DFT results

crystal & method & net moment [μB/atom] \\
\hline
chalcopyrite cadmium tin diarsenide & r²SCAN+rVV10 & 0.00 \\